{"compound": "fcc gold", "system": "migration of the Re(Au)–V(Au) pair, path: the lowest for long-range travel", "method": "GGA-PBEsol", "remark": "this method missed its lab check", "pressure derivative of the migration barrier, dE_m/dP [Å3]": 4.5, "lowest slope of migration energy vs. tensile biaxial strain in the (111) plane among hop orientations [meV/%]": -48, "maximum ∂Em/∂ε_biax over orientations, (111) plane, tensile strain positive [meV/%]": -14, "minimum strain derivative of the migration barrier over orientations, uniaxial stress along [100] (tensile strain positive) [meV/%]": -76, "largest (most positive) strain coefficient of the migration energy among orientations, under uniaxial tension along [100] [meV/%]": 32}
{"compound": "zincblende gallium monophosphide", "space_group": "F-43m, #216", "system": "Co interstitial migration, path: the lowest for long-range travel, charge +1", "method": "r²SCAN", "remark": "a rival form or path lies close; not checked against measurements", "pressure derivative of the migration barrier, dE_m/dP [Å3]": 5.0, "lowest slope of migration energy vs. tensile biaxial strain in the (001) plane among hop orientations [meV/%]": -38, "maximum ∂Em/∂ε_biax over orientations, (001) plane, tensile strain positive [meV/%]": -28, "minimum strain derivative of the migration barrier over orientations, uniaxial stress along [110] (tensile strain positive) [meV/%]": -25, "largest (most positive) strain coefficient of the migration energy among orientations, under uniaxial tension along [110] [meV/%]": -11}